DFT results

Compound  Symmetry  Method  Incompressibility [GPa]
ErOHSe  P21/m, #11  r2SCAN+rVV10  75
yttrium zinc silicide (Y2ZnSi3)  Fddd, #70  r²SCAN  97
indium gallium nitride (In3GaN4)  P63mc, #186  r²SCAN  152
HfTa2N  P4/nmm  PBEsol  228
Dy3Au4Zn2 intermetallic  Pnma, #62  r2SCAN+rVV10  105
Sb3AsSe6  R3, #146  r²SCAN  11
Ni2AuAl  P4/mmm  r²SCAN  181
palladium tin antimonide (Pd3Sn2Sb)  Cmcm, #63  r2SCAN+rVV10  124
Na3Mg2In3  P-62m  r2SCAN+rVV10  30
Bi2MnScO6  C2/c  r2SCAN+U  96
Na12Co4TaO28C4P3  P1, #1  r2SCAN+U  67
strontium nickel germanide (SrNiGe2)  Cmcm, #63  r²SCAN  77